DFT results

Q: What does transition-state theory on HSE06-D3(BJ)//r2SCAN+rVV10 give for the reaction O-H* + O-GeBr3* → (O)2GeBr2* + HBr (later ligand exchange; following O-H* + GeBr4 → O-GeBr3* + HBr; the grafted Ge is bonded to one O of the surface) on a-SiO2 (4.1 OH/nm²) (in-plane supercell area of 1.45 nm²) (remark: r2SCAN+rVV10 missed its lab check on barriers; one patch of a glass that a learned potential made)?
A: The common logarithm of the barrier-crossing rate coefficient in s⁻¹ at 100 °C is -4.2, the common logarithm of the barrier-crossing rate coefficient in s⁻¹ at 200 °C is -0.8, the common logarithm of the barrier-crossing rate coefficient in s⁻¹ at 300 °C is 1.4 and the common logarithm of the barrier-crossing rate coefficient in s⁻¹ at 400 °C is 2.9.

Task: estimate the r2SCAN+rVV10 result for a C atom (bonded to 2 F and C, and to Hf of the surface) of intact adsorbed hexafluorobutadiene on pristine (-111) facet of m-HfO2 (surface concentration Γ = 0.76 nm⁻²) (remark: at best metastable, as a reacted form is lower).
Answer: minimum bond distance r_min(C–F) 1.37 Å, longest C–F bond length 1.46 Å, r(C-C) 1.49 Å, d(C–Hf_surf) 2.39 Å and z − z(top heavy atom of the adsorbate-free surface) 0.9 Å

Q: What does rev-vdW-DF2 give for the band of the symmetric C-H stretch of CH3 bonded to Ge (one mode per cell) at the reacting site before the step CH3* + H* → CH4(g) (at two bonded surface atoms (Ge-CH3 and Ge-H)) on otherwise hydrogen-terminated Si(110) surface (in-plane cell area of 1.3 nm²) (remark: not checked against measurements)?
A: The I_IR per cell (E ⊥ surface) is 3.2 km/mol.

Q: What does PBEsol give for the band of the antisymmetric deformation of CH3 bonded to two Mo and Pt (the lower in wavenumber of 2 such; one mode per cell) at the reacting site after the step Pt(MeCp)Me3 → Pt(MeCp)Me2* + Me* on clean Mo(110) (in-plane cell area of 1.1 nm²) (remark: not checked against measurements; other bonds also changed, which the equation doesn't show; the product may have lower forms)?
A: The I_IR per cell (E ⊥ surface) is 0.8 km/mol.